Simulation summary

Nb2CaN4 in P2/c, No. 13 by HSE -> computed E_g^dir 2.58 eV
NaPd6Pb in Fm-3m by GGA-PBE -> total magnetic moment per atom 0.00 μB per atom
Tl2Co3S4 in Ibam by r2SCAN+rVV10 -> D_calc 6.29 g/cc, energy relative to the most stable decomposition products 39 meV/atom, cohesive energy 3.98 eV per atom
Au3TlI4 in P-1, No. 2 by HSE -> computed E_g^dir 2.57 eV